Calculated properties

When a near-interface O vacancy with N incorporated in an amorphous Al2O3/bixbyite In2O3(001) stack (a-Al2O3 side of interface 1, d = 1.2 Å) is calculated with HSE06 (remark: one site in one model; a lower structure may be missing; includes a wider rearrangement of the stack; not checked against measurements), the ΔE_pass (vs. molecular N2, EF at bixbyite In2O3 midgap, negative if exothermic) is 2.32 eV and the passivation reaction energy (negative if exothermic) from NH3, releasing 3/2 H2 (Fermi level at mid-gap of bixbyite In2O3) is 3.43 eV. We ran DD-RSH-CAM on a Fe-on-Sc substitution in cubic scandium oxide (space group Ia-3) (Wyckoff 8a site, 6-fold coordinated by O, mean neighbour distance 2.12 Å) (remark: this charge state isn't settled) and found that its Fe–O nearest-neighbour bond length for charge -3 is 2.13 angstrom and its Fe dopant offset from the lattice site at q = -3 is 0.19 angstrom. When HNMe2 adsorbed on β-Si3N4(0001) with 6.0 Cl and 6.0 NH per nm² (coverage 0.67 per nm², intact) is calculated with r2SCAN+rVV10 (remark: not checked against measurements), the electronic adsorption energy ΔE_ads, exothermic negative is -0.30 eV. When the reaction CH3CH2CH2N(CH3)CH3* → CH3CHCH2N(CH3)CH3* + H* on Al/Cu-terminated θ-CuAl2(101) is calculated with optB88-vdW//rev-vdW-DF2 (remark: not checked against measurements), the ΔE_rxn (species adsorbed separately) is 0.44 eV. We ran r2SCAN-D4//ωB97X-D3(BJ) on the gas-phase ligand exchange PtH2(CH3)Cp + SiH4 → PtH3Cp + SiH3CH3 (remark: not checked against measurements) and found that its heat of reaction ΔH at 298 K is -67.0 kJ/mol. When a Ni-on-As substitution in alpha-arsenic telluride (Wyckoff letter i, multiplicity 4, bonded to 6 Te, mean bond length 2.88 Å) is calculated with r2SCAN+rVV10, the Bader charge of the Ni atom in charge state +1 is 0.19 e and the Bader charge of the Ni atom in charge state 0 is 0.25 e. When the first-order saddle point along the gas-phase abstraction path from Zn(CH3)2 + NH2 to Zn(CH2)(CH3) + NH3 (on the S = 1/2 spin surface) is calculated with ωB97X-D3(BJ), the interatomic distance R(C-H) of the cleaving bond is 1.29 angstrom, the C-H Mayer bond order (breaking bond) is 0.58, the d(N–H) of the forming bond is 1.31 angstrom and the N–H Mayer bond order (forming bond) is 0.49. We ran HSE06 on r2SCAN geometries on an O atom (bonded to 4 Zn; 2.75 Å from the defect) at interstitial H (charge -1; as H on metal; nearest metals Zn at 1.6 Å, Zn at 1.6 Å, Zn at 2.8 Å, Zn at 2.9 Å and Zn at 3.2 Å) in a-Ga-Zn-O (cation ratio Ga:Zn = 1:5) (remark: such values missed their lab check; a learned potential made the glass; usually not the lowest form at this charge; includes a lasting rearrangement of the glass) and found that its ¹⁷O QCC (C_Q) is -2.75 MHz.